First-principles data

1. an O vacancy in amorphous InGaZnO4 (cooled at 270 K/ps), 168-atom sample no. 4: HSE06 (relaxed in HSE06) + transition-state theory with r2SCAN prefactors (remark: a learned potential made the glass; not checked against measurements; corrected for the glass's own relaxation) activation energy for defect diffusion (charge +2, 100–400 °C) 1.79 eV, log10 D0 (cm²/s), q = +2, 100–400 °C -1.5
2. reaction (MeCp)* + O* → cyclo[C(CH2)CHCHCHCH]* + OH* on Pt(111): harmonic transition-state theory on r2SCAN+rVV10//rev-vdW-DF2 (remark: the same calculation in rev-vdW-DF2 missed its lab check on barriers; the barrier may be too low, as DFT didn't follow the whole path) common logarithm of the rate constant of the forward reaction in s⁻¹ per site, at 200 °C and unit coverages 4.0, common logarithm of the rate constant of the forward reaction in s⁻¹ per site, at 300 °C and unit coverages 5.5, common logarithm of the rate constant of the forward reaction in s⁻¹ per site, at 400 °C and unit coverages 6.6, log10 of the reverse rate coefficient in s⁻¹ per surface site at 300 °C, for unit coverages of the reacting species 2.6